{"compound": "YNiRhSi2", "space_group": "I-4m2, #119", "method": "DFT (r2SCAN)", "Y 4d partial density of states at the Fermi level per eV per Y atom": 0.51, "Ni 3d partial density of states at the Fermi level per eV per Ni atom": 0.58, "Rh 4d partial density of states at the Fermi level per eV per Rh atom": 0.52, "Si 3p partial density of states at the Fermi level per eV per Si atom": 0.24}